Q: What does r2SCAN+rVV10 give for atomic O adsorbed on hydroxylated monoclinic ZrO2(-111), with 2.3 terminal OH, 2.3 bridging OH and 2.3 H2O per nm² (coverage of 0.75 × 10¹⁴ cm⁻²) (remark: not checked against measurements)?
A: The E_ads (negative for stable adsorption) is -2.60 eV and the binding energy relative to ½ O₂ (negative = more stable than ½ O₂) is 0.23 eV.

Task: estimate the PBEsol result for a silicon-site vacancy (VSi) in C54 titanium disilicide in #70 (remark: not checked against measurements).
Answer: P_min, lowest principal value of the elastic dipole tensor P_ij (P > 0 for expansion) -2.4 eV, middle principal value of the elastic dipole tensor P_ij (positive = expands the crystal) -1.7 eV and P_1 (elastic dipole principal values ordered P_1 ≥ P_2 ≥ P_3, positive for dilatation of the crystal) 1.5 eV

Q: What does harmonic transition-state theory on optB88-vdW//rev-vdW-DF2 give for the surface reaction cyclo[CH₂CH₂CH₂CH₂CH₂](ads) → cyclo[CH₂CH₂CH₂CH₂CH](ads) + H(ads) on W(110) (remark: the same calculation in rev-vdW-DF2 missed its lab check on barriers)?
A: The log10(k_f/s⁻¹) at 200 °C is 6.3, the log10(k_f/s⁻¹) at 300 °C is 7.3, the log10(k_f/s⁻¹) at 400 °C is 8.1, the log10 of the backward rate constant in site⁻¹ s⁻¹ at 300 °C and unit coverages is 3.2 and the common logarithm of the reaction probability per molecule striking the surface from the gas at 300 °C is -3.1.

Task: estimate the detailed balance with unit sticking on optB88-vdW//rev-vdW-DF2 result for HCl adsorbed on the Si-terminated (112) surface of tetragonal MoSi₂ (remark: the same calculation in rev-vdW-DF2 missed its lab check on binding energies).
Answer: log₁₀ of the desorption rate coefficient in s⁻¹ at 200 °C 11.1, log₁₀ of the desorption rate coefficient in s⁻¹ at 300 °C 11.6 and log₁₀ of the desorption rate coefficient in s⁻¹ at 400 °C 11.9

Task: estimate the rev-vdW-DF2 result for a vanadium trialuminide(2 1 1) slab in #139 (outer planes as cut: V/Al/Al/Al at depths of 0.0/0.4/0.8/1.2 Å, axes: 3.8 × 3.8 × 8.3 Å) (remark: not checked against measurements).
Answer: work function Φ 4.1 eV

Task: estimate the dielectric-dependent range-separated hybrid r2SCAN result for Sb on B's site in free-standing monolayer h-BN.
Answer: equilibrium charge state at midgap 0.00 e, most positive stable charge state 0.00 e and minimum stable charge state -1 e

Task: estimate the scalar-relativistic Hartree-Fock result for a free pair of neutral hydrogen and calcium atoms (vs. E_cm, classical scattering on the repulsive part of V(r), lowest state found) (remark: not checked against measurements).
Answer: momentum-transfer cross section at 100 eV 0.852 Å², momentum-transfer cross section at 300 eV 0.356 Å², momentum-transfer cross section at 1000 eV 0.103 Å² and momentum-transfer cross section at 3000 eV 0.0267 Å²

Q: What does PBE0-D3(BJ)//ωB97X-D3(BJ) give for the gas-phase dissociative electron attachment e⁻ + WO2(NEtMe)2 → WO2(NEtMe) + NEtMe⁻ (remark: not checked against measurements)?
A: The thermochemical threshold E_th(0 K) is 3.29 eV.

Task: estimate the r2SCAN+rVV10 result for the reaction Al-N + NH3 → Al-NH2 + H-N of one molecule with one Al-N bond in AlN glass (at one 1.86 Å bond picked for a low transition state, with the attacked Al bonded to 4 N, and the leaving N to 4 Al at angles of 86°, 107° and 162° to the bond, with the molecule beside it, before it reacts) (remark: a learned potential made the glass; other bonds change too).
Answer: Bader effective charge of the Al being attacked 2.40 e, atoms-in-molecules (AIM) net charge of the leaving nitrogen -2.36 e, net atomic charge of the molecule's N from Bader analysis -1.55 e and q_Bader(transferred H) 0.50 e

Q: What does ωB97X-D3(BJ) give for gaseous In(SiCl3)Cl2 (name: dichloro(trichlorosilyl)indium)?
A: The Hirshfeld charge of the indium atom is 0.51 e, the Hirshfeld charge on the trichlorosilyl ligand is 0.00 e and the Hirshfeld charge of each terminal chlorine attached directly to the central indium is -0.26 e.

Task: estimate the HSE06 result for the O₂ interstitial in amorphous Ga-Zn oxide with a cation ratio of Ga:Zn = 1:2 (site next to a void, relaxing at q = 0 to triplet O₂ with no O–metal bonds) (remark: a learned potential made the glass; not checked against measurements, and a related check on crystals missed; one site in one model).
Answer: charge-state transition level (0/2-) under the CBM 0.61 eV

Task: estimate the PBEsol result for the band of the antisymmetric Mo-O stretch of O bonded to Mo and Si (mixed with the Si-O stretch of OH bonded to Si; one mode per cell) at the reacting site after the step O-H* + O-MoCl4* → (O)2MoCl3* + HCl (earlier: MoCl5 binds at O-H and loses Cl as HCl) on a-SiO₂ (4.1 OH/nm²) (computational cell 1.5 nm² in area) (remark: one small patch, and a learned potential made the glass; the product may have lower forms).
Answer: mean bond distance of the stretching bonds 1.803 angstrom

Q: What does HSE06 give for interstitial C in HfO2 in P42/nmc (remark: a lower state may be missing; a further charge may be stable; this method missed its lab check)?
A: The highest stable charge state is 4 e and the lowest thermodynamically stable charge state is 0.00 e.

Task: estimate the RPBE//rev-vdW-DF2 result for NH adsorbed on Co(0001) (remark: the same calculation in rev-vdW-DF2 missed its lab check).
Answer: E_f (vs. NH₃(g), H₂(g)) 0.23 eV

Task: estimate the r2SCAN result for a Ga atom (bonded to 4 O; 3.41 Å from the defect) at an O vacancy (charge +2; the missing O was bonded to 1 In, 1 Ga and 1 Zn; nearest metals In at 2.4 Å, Zn at 2.5 Å, Ga at 3.0 Å, Ga at 3.4 Å and Zn at 3.8 Å) in low-density non-crystalline InGaZnO₄ (mass density 4.75 g/cm³) (remark: such values missed their lab check; a learned potential made the glass; includes a lasting rearrangement of the glass).
Answer: ⁷¹Ga NMR quadrupolar coupling parameter C_Q 27.9 MHz and EFG tensor asymmetry 0.34

Task: estimate the HSE06 result for silicon-site cadmium (CdSi) in 4H-silicon carbide (most stable configuration of each charge state) (remark: not checked against measurements).
Answer: Ω_rel at q = 0 10.2 Å3, strain derivative of the formation energy in charge state 0 under tensile biaxial strain in the (001) plane -199 meV/% and dE_f/dε (uniaxial stress ∥ [100], tensile ε > 0, q = 0) -79 meV/%